HSE06 run on rhombohedral O₁₂PtRuSr₈ [R-3, rhombohedral] finished: net magnetic moment = 0.09 μB per atom
HISS run on cubic CoGaRuTa [F-43m, cubic], under biaxial strain of -1% in the (111) plane finished: net magnetic moment = 0.25 μB per atom
PBEsol run on monoclinic Cr₂N₄NbTi [P2/m, monoclinic], parallel magnetic moments finished: net magnetic moment = 0.45 μB per atom
PBEsol run on tetragonal Ba₂CoO₆Os [P4/mmm, tetragonal], P4/mmm site ordering, fraction of unlike pairs = 33% finished: net magnetic moment = 0.30 μB per atom
HSE06 run on rhombohedral Fe₄Ga₃Zn [R-3m, rhombohedral], -1.6% strain applied along the [1-100] axis finished: net magnetic moment = 1.25 μB per atom
mBEEF run on rhombohedral Al₄CrPt₂ [R-3m, rhombohedral] finished: net magnetic moment = 0.00 μB per atom
r2SCAN run on rhombohedral CoSi₂Ti₂V [R3m, rhombohedral] finished: net magnetic moment = 0.28 μB per atom
r2SCAN run on elpasolite CoCs₂F₆K finished: net magnetic moment = 0.40 μB per atom
r2SCAN run on monoclinic Fe₂Ru₂V₃ [C2/m, monoclinic], 120° spin-spiral state finished: net magnetic moment = 0.00 μB per atom
HSE06 run on tetragonal CCoY [P4₂/mmc, tetragonal] finished: net magnetic moment = 0.64 μB per atom
r2SCAN+rVV10 run on tetragonal iron antimonate [I4₁md, tetragonal], under biaxial strain of -1.2% in the (001) plane finished: net magnetic moment = 0.00 μB per atom
SCAN run on Fe3PtPd4 [Pmmm] finished: net magnetic moment = 1.39 μB per atom
mBEEF run on tetragonal AgEuFTe [P4/nmm, tetragonal], +3% strain applied along the [110] axis finished: net magnetic moment = 1.75 μB per atom
r2SCAN run on tetragonal Cr₂Cu₅Ni [I4/mmm, tetragonal], in the unit cell of Cr₂Co₅Ni finished: net magnetic moment = 1.11 μB per atom
BLYP run on tetragonal CaCoP₂Rh [I-4m2, tetragonal], ε_biax = +1.5% in the (100) plane, all other strains zero finished: net magnetic moment = 0.15 μB per atom
PBEsol run on Heusler Co₂GaMn [Fm-3m, cubic] finished: net magnetic moment = 1.02 μB per atom [experimental value: saturation moment per atom = 1.02 μB]
r2SCAN run on tetragonal AuFeY₂ [P4/mmm, tetragonal], under biaxial strain of +0.75% in the (001) plane (remark: doubtful) finished: net magnetic moment = 0.50 μB per atom
PBEsol run on monoclinic BiCa₂O₆Ru [C2/m, monoclinic] finished: net magnetic moment = 0.28 μB per atom
LDA run on MnRhCoSi [F-43m] finished: net magnetic moment = 1.24 μB per atom
r2SCAN+D3(BJ) run on triclinic C₁₂H₁₂Br₂Cl₂CuN₂ [P-1, triclinic], ε_biax = +3% in the (001) plane, all other strains zero finished: net magnetic moment = 0.03 μB per atom
LDA run on Cr3Ru [Pm-3n], on the lattice of Cr3Co finished: net magnetic moment = 0.00 μB per atom
r2SCAN run on tetragonal CoNi₄ [I4/m, tetragonal], shear strain of +1.5% between the [110] and [001] directions finished: net magnetic moment = 0.95 μB per atom
SCAN run on Sc3TiO [Pm-3m] (remark: not the ground state) finished: net magnetic moment = 0.68 μB per atom
r2SCAN run on Co2GeSi [Pmma], on the lattice of Pt2GeSi finished: net magnetic moment = 0.54 μB per atom